Computed values

According to DD-PBE0 on HSE06 geometries, Si on Al's site next to a vacancy of Al in wurtzite AlN [P63mc] (charge +1, spin 3/2, about C1 symmetry, nucleus: Al with 4 N at 1.86 to 1.92 Å, 4.6 Å from the atom with the most spin) (remark: the ground state is unsure; the isotropic part lacks core polarization) has a ²⁷Al isotropic hyperfine coupling constant of -9.74 MHz and an axial part b of the aluminum-27 hyperfine interaction (A∥ = A_iso + 2b) of 0.34 MHz.
According to r²SCAN on HSE06 geometries, the Al(Hf)-Cu(i) associate in monoclinic HfO2 (charge -1, spin 1/2, about C1 symmetry, nucleus: Al with 5 O at 1.84 to 2.00 Å and 1 Cu at 2.53 Å, part of the defect, 2.53 Å from the atom with the most spin) (remark: this charge is never the stable one; the isotropic part lacks core polarization) has a ²⁷Al isotropic hyperfine coupling constant of -1.54 MHz and an axial part b of the aluminum-27 hyperfine interaction (A∥ = A_iso + 2b) of 0.22 MHz.
At the r²SCAN on HSE06 geometries level, the Al(B)-N(B) associate in h-BN [P63/mmc, hexagonal] (at the measured lattice, charge +1, spin 1/2, about C1 symmetry, nucleus: Al with 4 N at 1.74 to 2.04 Å, part of the defect, 2.75 Å from the atom with the most spin) (remark: the isotropic part lacks core polarization) shows a ²⁷Al isotropic hyperfine coupling constant of 12.0 MHz and an axial part b of the aluminum-27 hyperfine interaction (A∥ = A_iso + 2b) of 1.78 MHz.
According to DD-PBE0 on HSE06 geometries, the C(Al)-Ca(Al) associate in alpha-Al2O3 [R-3c, rhombohedral] (charge +1, spin 1/2, about C1 symmetry, nucleus: Al with 6 O at 1.84 to 1.97 Å, 3.85 Å from the atom with the most spin) (remark: a lower, rearranged state exists; the isotropic part lacks core polarization) has a ²⁷Al isotropic hyperfine coupling constant of 11.7 MHz and an axial part b of the aluminum-27 hyperfine interaction (A∥ = A_iso + 2b) of 3.39 MHz.
According to r²SCAN on HSE06 geometries, the Al(Ti)-Y(Ti) associate in anatase (TiO2) (charge -1, spin 1/2, about Cs symmetry, nucleus: Al with 6 O at 1.85 to 2.03 Å, part of the defect, 2.03 Å from the atom with the most spin) (remark: this charge is never the stable one; the isotropic part lacks core polarization) has a ²⁷Al isotropic hyperfine coupling constant of -13.2 MHz and an axial part b of the aluminum-27 hyperfine interaction (A∥ = A_iso + 2b) of 0.85 MHz.
According to PBEsol on HSE06 geometries, the Al(Ga)-Li(Ga) associate in hexagonal GaN (charge 0, spin 1, about C1 symmetry, nucleus: Al with 4 N at 1.84 to 1.92 Å, part of the defect, 3.86 Å from the atom with the most spin) (remark: the isotropic part lacks core polarization) has a ²⁷Al isotropic hyperfine coupling constant of -2.38 MHz and an axial part b of the aluminum-27 hyperfine interaction (A∥ = A_iso + 2b) of 0.16 MHz.